formula	space group	case	method	remark	result
hydroxylated α-cristobalite SiO₂(101) (single silanols, 4.9 OH/nm²)	-	reaction In-O-H* + Ti(OMe)4 → In-O-Ti(OMe)3* + MeOH (next cycle's ligand exchange; following O-H* + InMe3 → O-InMe2* + CH4 and then O-InMe2* + H2O → O-InMe(OH)* + CH4 and then O-InMe(OH)* + H2O → O-In(OH)2* + CH4; the grafted In is bonded to one O and one OH of the surface), A_cell = 1.63 nm²	r²SCAN+rVV10	the starting surface has a lower form	ZPE contribution to E_a (from the adsorbed state) -0.13 eV; ΔZPE‡ relative to the separated reactants -0.05 eV; ΔE_ZPE for reactant adsorption before reaction 0.08 eV; reaction zero-point energy change ΔZPE (infinitely separated reactants to infinitely separated products) 0.00 eV
the reactant complex of the gas-phase abstraction Cu(Me-amd) + OH → Cu(CH3NC(CH2)NCH3) + H2O	-	doublet; Me-amd: N,N'-dimethylacetamidinate	r²SCAN-D4//ωB97X-D3(BJ)	not checked against measurements	enthalpy relative to the separated reactants at 298 K -324.6 kJ mol⁻¹
4H-SiC(000-1):H (one H per top C atom) following adsorption of 2.0 O per square nanometre	-	reaction H2O(g) → O(surface) + H2(g), 0.98 nm² slab cell	r²SCAN+rVV10	this method missed its lab check on metals; a rebuilt layer, which a real surface needn't reach; on the hexagonally stacked one of this polytype's two terraces	cumulative average reaction energy up to this coverage, starting from zero 0.37 eV
GaAs (F-43m) with Ca replacing 3.12% of the Ga atoms (6.9×10²⁰ cm⁻³)	-	periodic neutral impurities, r2SCAN lattice of the undoped host, spin-orbit coupling neglected	LAK on r²SCAN geometries	not checked against measurements	rigid-band E_V − E_F of the undoped host at the same hole density 0.222 eV; density of states at the Fermi energy for a rigid-band model of the pristine host with equal hole density 4.9e+21 per eV per cm³
adsorbate-free GaAs(110)	-	reaction NH3 → NH2* + H* (dissociative adsorption), in-plane supercell area 1.35 nm²	transition-state theory on RPBE//r²SCAN+rVV10	r2SCAN+rVV10 missed its lab check on barriers	log10 of the number of barrier crossings per second per free site from the gas at 1 Torr, 300 °C -7.9; log10 of the number of barrier crossings per second per free site from the gas at 1 Torr, 400 °C -6.3; log10 k (s⁻¹) for barrier crossing from the adsorbed state, 100 °C -11.1; log10 k (s⁻¹) for barrier crossing from the adsorbed state, 200 °C -5.9; log10 k (s⁻¹) for barrier crossing from the adsorbed state, 300 °C -2.6; log10 k (s⁻¹) for barrier crossing from the adsorbed state, 400 °C -0.2
Ga on As's site near the interface of Al2O3 on In0.5Ga0.5As(110)	-	3.1 Å into the In0.5Ga0.5As from interface 1, the upper (110) face of In0.5Ga0.5As against Al2O3, at a site bonded to 2 Ga + 2 In	hybrid DFT (HSE06)	one site in one model; this method missed its lab check	isotropic Ga-69 hyperfine coupling constant of the atom with the largest spin density, charge state +1 96.4 MHz
clean InN(0001)-2×2 with In adatoms	-	reaction HCl(g) → Cl* + H* (dissociative adsorption; Cl goes to the In adatom and H to the In rest atom) at an adatom and the nearest rest atom (bare In and bare In), 1.30 nm² cell	HSE06-D3(BJ)//r²SCAN+rVV10	not checked against measurements; its electronic state is in doubt; the path was followed in a higher electronic state; the surface has already gained unpaired spins	binding energy before reaction (negative if bound) -0.12 eV
pristine W(110) after an uptake of 28.3 F atoms nm⁻²	-	recoil ejection of F from the surface, T = 0 K, cell area A = 0.85 nm², E_recoil = 6.796 eV, outward and ⊥ surface, outermost F bound to 1 surface W, single trajectory	r²SCAN molecular dynamics	-	spin moment inside the atomic spheres of the fluorine at 6.84 fs 0.00 μ_B; spin moment inside the atomic spheres of the fluorine at 15.42 fs 0.10 μ_B; spin moment inside the atomic spheres of the fluorine at 26.8 fs 0.35 μ_B; spin moment inside the atomic spheres of the fluorine at 38.49 fs 0.46 μ_B; spin moment inside the atomic spheres of the fluorine at 54.56 fs 0.53 μ_B
gas-phase dissociation YCl3(py)⁺ → YCl2(py)⁺ (rearranged) + Cl	-	py: pyridine	ωB97M-V//ωB97X-D3(BJ)	not checked against measurements	E_diss at 0 K 1.25 eV
theta-TaN(0001) terminated by Ta	-	ordered monolayer of the amine C4H11N (R-NH2 → RNH2*, R = butyl), packing density 4.48 molecules/nm², 1 per supercell	optB88-vdW on rev-vdW-DF2 geometries	not checked against measurements; the uncoated surface has a lower, rebuilt form	ΔE_rxn per molecule (vs uncoated surface + gas, negative if favourable) -1.49 eV
rutile titanium(IV) oxide	-	vacancy–Ga complex (VO–GaTi), charge 0, spin 1/2, about C1 symmetry, nucleus: O with 3 Ti at 1.86 to 2.01 Å, 2.01 Å from the atom with the most spin	r²SCAN on HSE06 geometries	the defect's images may have set the spin's place	atomic spin population (Voronoi partitioning) 0.011 electrons
Ir(100) surface carrying 3.4 adsorbed fluorine atoms per nm², with no termination before adsorption	-	removal of one surface atom as Ir(g), 1.18 nm² slab cell	r²SCAN+rVV10	not checked against measurements; an upper bound	lowest removal energy found among the sites, with any ligands supplied by the surface 8.21 eV
product complex of the gas-phase ligand exchange Ir(Me-amd)(CO)2 + SiH2Cl2 → IrCl(CO)2 + SiH2ClN(C(CH3)(NCH3))(CH3)	-	singlet; Me-amd: N,N'-dimethylacetamidinate	ωB97M-V//ωB97X-D3(BJ)	not checked against measurements	enthalpy relative to the separated reactants at 298 K -78.3 kJ mol⁻¹
amorphous In-Ga-Zn oxide (In:Ga:Zn = 2:1:3)	-	O atom (bonded to 2 In and 2 Zn at 2.01 to 2.13 Å), defect-free, quenched sample 7	HSE06 on r²SCAN geometries	such values missed their lab check; a learned potential made the glass; the sign means little, as η is near 1	NQCC C_Q for ¹⁷O -1.05 MHz
amorphous Ga₂O₃	-	Ga atom (with a share of the trapped electrons; neighbours O at 1.88, 1.89 and 1.93 Å; nearest metal Ga at 2.45 Å; 5.11 Å from the defect) at interstitial H (charge -1; as a hydroxyl; nearest metals Ga at 2.3 Å, Ga at 2.5 Å, Ga at 2.7 Å, Ga at 2.8 Å and Ga at 3.0 Å)	DFT (r2SCAN)	such values missed their lab check; a learned potential made the glass; metals trap two of the electrons; includes a lasting rearrangement of the glass	⁷¹Ga quadrupolar coupling constant C_Q -27.3 MHz; η_Q 0.46
short-circuited CoSi₂/o-HfO₂/CoSi₂ heterostructure (polar Pca2_1 phase, Co-terminated electrodes, all layers (001)-oriented)	-	8 cation planes thick, fluorite-type CoSi2 strained to fit the film, abrupt single-domain model, polarization counted from cubic fluorite, polarized from bottom to top, with one O moved from the film's outermost layer into the electrode at the top interface, one per 52 Å², neutral cell, planes counted from the interface that the polarization points away from	r²SCAN+rVV10	not checked against measurements; the electrode is strained by up to 5.6%	DOS at the Fermi level in cation layer 7 0.014 per eV per cation; DOS at the Fermi level in cation layer 8 0.15 per eV per cation
chlorine-modified reconstructed m-HfO₂(001), with O replaced by 2 Cl (2.8 per 100 Å²)	-	recoil ejection of Hf from the surface, kick along the outward normal to the Hf atom, which has 4 Hf-O and 2 Hf-Cl bonds to the surface and lies 3.39 Å below the highest atom, 1.06 nm² cell at 0 K, one trajectory after a recoil of 15.22 eV, the departing fragment being the kicked atoms with any ligands that hung on them, less any that have broken away	r²SCAN molecular dynamics	may be off, as the trajectory didn't conserve energy well	sum of the atomic-sphere magnetic moments of the departing fragment at 192.31 fs 0.00 μ_B; sum of the atomic-sphere magnetic moments of the departing fragment at 291.3 fs 0.00 μ_B; sum of the atomic-sphere magnetic moments of the departing fragment at 354.3 fs 0.00 μ_B; sum of the atomic-sphere magnetic moments of the departing fragment at 405.3 fs 0.00 μ_B; sum of the atomic-sphere magnetic moments of the departing fragment at 483.82 fs 0.00 μ_B; sum of the atomic-sphere magnetic moments of the departing fragment at 549.82 fs 0.00 μ_B
O_N close to the SiO₂–Si₃N₄ interface	-	z = 0.5 Å into a-Si₃N₄ (z = 0 at interface 2), bonding neighbors: 3 Si	hybrid DFT (HSE06)	one site in one model; this method missed its lab check	effective correlation energy U (negative for negative-U behavior), charge state 0 0.47 eV
gaseous Sc(vinyl)3	-	name: trivinylscandium	binary-encounter-Bethe (BEB) theory on Hartree-Fock orbitals with an ωB97M-V threshold	not checked against measurements	total electron ionization cross section at 10 eV 0.317 Å²; total electron ionization cross section at 12 eV 1.75 Å²; total electron ionization cross section at 15 eV 4.11 Å²; total electron ionization cross section at 20 eV 8.03 Å²; total electron ionization cross section at 30 eV 13.6 Å²; total electron ionization cross section at 50 eV 17.9 Å²
B atom occupying an Ti site in amorphous Ti₃₅Al₁₅N₅₀	-	arithmetic mean over sites	DFT (r2SCAN)	not checked against measurements; a learned potential made the glass; some hops differ from the host atom's; only 1 site gave a value; sites were chosen for an easy hop of the host's atom	difference in vacancy-mediated diffusion activation energy from Ti self-diffusion, taken as barrier difference less vacancy binding energy 1.00 eV
reaction HfCp2N* → HfCp2* + N* on Hf/N-terminated HfN(100)	-	-	harmonic transition-state theory on rev-vdW-DF2	this method missed its lab check on barriers; the barrier may be far too high, as the path may not begin at the reactant's lowest pose	log10 of the reverse reaction rate per site in s⁻¹ at unit coverages and 300 °C 9.0
the reaction Mo(PhMe)2* + O* → Mo(PhMe)* + cyclo[C(CH3)(O)CHCHCHCHCH]* on Mo(110) precovered with 9.1 O per nm²	-	1.75 nm² cell	r²SCAN+rVV10//rev-vdW-DF2	the same calculation in rev-vdW-DF2 missed its lab check on clean surfaces' barriers; includes a transfer of charge that depends on the cell, and is probably overstated; the path may rise further; only an estimate, as no saddle converged	activation energy relative to the separately adsorbed reactants 2.46 eV
Si₃H₈* dissociating into SiH₃SiH₂* and SiH₃* on Si-terminated RhSi (MnP type) (011) (indexed with b < a < c) precovered with 12.6 Si per square nanometre	-	slab cell with a surface area of 1.58 nm²	rev-vdW-DF2	not checked against measurements; the search may have missed a lower arrangement of the layer	ΔE_rxn (species adsorbed separately) -0.99 eV
bare In0.5Ga0.5As(110)	-	etch step *GaBr2 + HBr(g) → *GaBr2-Br + H (on 1 As), where Br is shared with In (HBr splitting its H-Br bond; once the site has reacted with 2 HBr), 1.46 nm² cell	rev-vdW-DF2//r²SCAN+rVV10	not checked against measurements; the alloy is an ordered stand-in	binding energy of the reactant to the surface (negative if bound) -0.42 eV; product energy minus the sum of the isolated reactant energies -0.76 eV
O-site N near the a-HfO₂/a-In₃GaZn₂O₈ interface	-	interface 1, depth 2.6 Å into a-In₃GaZn₂O₈, CN(In) = 3, CN(Zn) = 1	hybrid DFT (HSE06)	one site in one model; includes a wider rearrangement of the stack; not converged with the cell's size; its depth differs with its charge; this method missed its lab check	effective correlation energy U (negative for negative-U behavior), charge state +4 0.34 eV; effective correlation energy U (negative for negative-U behavior), charge state +3 0.12 eV; effective correlation energy U (negative for negative-U behavior), charge state +2 -0.66 eV
aqueous [Fe(C2H7NO)(OH)(H2O)2]⁺	-	trigonal bipyramidal, quintet, ligand bound by 1 alcohol OH and 1 amine N, protonated at coordinated alcohol O; ligand, in any protonation state: ethanolamine	ωB97M-V/SMD//B3LYP-D4 with 12 explicit outer waters	-	net intrinsic atomic orbital charge of the outer-sphere water molecules 0.06 e
OH on GaN(10-10) with every top Ga capped by one NH₂ and every top N capped by one H	-	intact molecule, surface coverage 1.01 nm^-2	r²SCAN+rVV10	at best metastable, as a reacted form is lower in r2SCAN+rVV10	deformation energy of the surface 1.68 eV; molecular deformation energy on adsorption 0.01 eV; E_int between the deformed adsorbate and surface -2.61 eV; nonlocal correlation contribution to the adsorption energy (dispersion) -0.11 eV; zero-point vibrational energy difference upon adsorption 0.10 eV; maximum harmonic frequency of the adsorbate 3829 cm-1
rutile tin(IV) oxide	P4₂/mnm	Hg atom occupying a Sn lattice site (HgSn), total magnetization (μB): 1 for q = +1, 2 for q = 0	DD-r²SCAN	such values missed their lab check	free-to-bound emission linewidth at 0 K (electron capture in charge state +1) 0.59 eV
Ni(EtCp)2 adsorbed on Al/Ni-terminated NiAl(110) precovered with 2.4 (EtCp) per nm²	-	slab cell with a surface area of 1.64 nm²	r²SCAN+rVV10//rev-vdW-DF2	the same calculation in rev-vdW-DF2 missed its lab check on clean surfaces; the search may have missed a lower arrangement of the layer	E_ads (negative if bound) -0.96 eV; ΔΔE_ads vs. clean surface (positive = weaker binding) 0.07 eV
interstitial O atom in the vicinity of the a-HfO₂/a-InGa₃Zn₂O₈ interface	-	depth of 0.7 Å in amorphous HfO₂ from interface 1, 1 O neighbor(s) in charge state +2, 2 Hf and 2 Zn neighbor(s) in charge state -2	hybrid DFT (HSE06)	one site in one model; its depth differs with its charge; this method missed its lab check	isotropic O-17 hyperfine coupling constant of the atom with the largest spin density, charge state +1 -50.8 MHz
pristine Ge(100) in the p(2×2) asymmetric-dimer structure	-	band of the antisymmetric N-C stretch of CH3 bonded to N (mixed with the rock of CH3 bonded to N; the lower in wavenumber of 2 such; one mode per cell) at the reacting site after the step Hf(NMe2)4 → Hf(NMe2)3* + NMe2*, 1.3 nm² per periodic cell	r²SCAN+rVV10	the product may have lower forms	harmonic vibrational wavenumber ν̃ 1043 cm-1; harmonic vibrational frequency upon H-to-D isotopic substitution 821 cm-1
amorphous GeS2	-	one Cl2 molecule, at one cell's bottleneck, centred 2.29 Å from the nearest atom of the undisturbed glass, closest contact Cl to S 2.82 Å, at the transition state	r²SCAN+rVV10	a learned potential made the glass; for the intact gas, which may also react with the glass	QTAIM charge of the molecule -0.15 e; guest molecule bond length 2.016 angstrom; displacement of the most displaced atom of the amorphous host 0.68 angstrom; host strain energy 0.74 eV